{"compound": "SmVO3", "space_group": "Pnma", "method": "hybrid DFT (HSE06)", "remark": "doubtful", "calculated band gap [eV]": 0.43}
{"compound": "ScMnSi", "space_group": "P4/nmm", "method": "mBEEF", "calculated band gap [eV]": 0.00}
{"compound": "FeTi2O5", "space_group": "Cmcm", "system": "(001) surface, 15.0 Å film", "method": "hybrid DFT (HSE06)", "calculated band gap [eV]": 2.00}
{"compound": "CaRuGa2 intermetallic", "space_group": "Pnma", "system": "(001) surface, 8.8 Å thick film", "method": "hybrid DFT (HSE06)", "calculated band gap [eV]": 0.00}
{"compound": "ScTiNi intermetallic", "space_group": "Pnma", "system": "(001) surface, 3.7 Å thick film", "method": "hybrid DFT (HSE06)", "calculated band gap [eV]": 0.00}
{"compound": "Mg5Ni", "space_group": "P4/mmm", "system": "(110) surface, 4.4 Å film", "method": "hybrid DFT (HSE06)", "calculated band gap [eV]": 0.00}
{"compound": "Zn2Ge3O8", "system": "(100) film, approximately 10 Å thick, indexed in the ordered unit cell, with Mg on the outermost Zn sites", "method": "HSE12s", "calculated band gap [eV]": 4.97}
{"compound": "Rb2NaRhBr6", "system": "(10-10) film, about 13 Å thick (on the ordered crystal's own axes), with K for the outermost Rb", "method": "sX-LDA", "calculated band gap [eV]": 3.03}
{"compound": "Ca4Mg3", "space_group": "R-3", "method": "HSEsol", "calculated band gap [eV]": 0.00}
{"compound": "ordered HfAs0.5P0.5", "space_group": "R3m", "system": "(11-20) surface, 10.9 Å thick film", "method": "DFT-PBEsol", "calculated band gap [eV]": 0.00}
{"compound": "Cd3Hg2Se2Te3", "space_group": "Cm", "system": "(010) surface, 4.5 Å film", "method": "HSEsol", "calculated band gap [eV]": 2.32}
{"compound": "HfPdAu2 intermetallic", "space_group": "Pmmn", "system": "(001) surface, 10.0 Å thick film", "method": "DFT (LDA)", "calculated band gap [eV]": 0.00}
{"compound": "hafnium vanadium oxide HfVO4", "system": "(001) film, t_film ≈ 10 Å, surface ∥ parent {110}_tet, S replacing the outermost O", "method": "mBEEF", "calculated band gap [eV]": 0.00}
{"compound": "Mg4In3 intermetallic", "space_group": "P63/m", "method": "hybrid DFT (HSE06)", "calculated band gap [eV]": 0.00}
{"compound": "BiSb2GaSe6", "space_group": "Cm", "system": "sheet, 1 layer", "method": "HSEsol+SOC", "calculated band gap [eV]": 0.88}
{"compound": "beryllium zinc telluride BeZnTe2", "space_group": "Pna21", "system": "(010) surface, 12.4 Å thick film", "method": "DFT-PBEsol", "calculated band gap [eV]": 2.01}
{"compound": "lanthanum cobalt phosphide LaCo2P2", "space_group": "P4/nmm", "system": "(100) surface, 4.0 Å thick film", "method": "r2SCAN+rVV10", "remark": "doubtful", "calculated band gap [eV]": 0.00, "expt.": "bulk LaCo2P2 (I4/mmm): band gap 0 eV (a metal, no gap)"}
{"compound": "cesium lithium titanium fluoride CsLiTiF6", "space_group": "P312", "system": "(11-20) surface, 10.6 Å thick film", "method": "hybrid DFT (HSE06)", "calculated band gap [eV]": 4.55}
{"compound": "Al3B2P4As", "space_group": "Cm", "system": "(010) surface, 5.3 Å film", "method": "hybrid DFT (HSE06)", "calculated band gap [eV]": 0.57}
{"compound": "CoPt3Cu2 intermetallic", "space_group": "Pmm2", "system": "(110) surface, 6.5 Å thick film", "method": "DFT-PBEsol", "calculated band gap [eV]": 0.00}
{"compound": "magnesium silver aluminum selenide Mg2AgAlSe4", "space_group": "I-42m", "system": "(100) surface, 14.9 Å thick film", "method": "hybrid DFT (HSE06)", "calculated band gap [eV]": 2.00}
{"compound": "Sr4Pd4Au4As4Bi3Sb", "space_group": "I4mm", "method": "hybrid DFT (HSE06)", "calculated band gap [eV]": 0.00}
{"compound": "La3IrNi2Sn3 intermetallic", "space_group": "P-62m", "system": "(10-10) surface, 6.4 Å thick film", "method": "hybrid DFT (HSE06)", "calculated band gap [eV]": 0.00}
{"compound": "chromium(III) oxide chloride (CrOCl)", "space_group": "Pmmn", "system": "sheet, 2-layer slab", "method": "LDA+U", "calculated band gap [eV]": 1.20, "expt.": "bulk CrOCl (Pmmn): band gap 2.8 eV (bulk)"}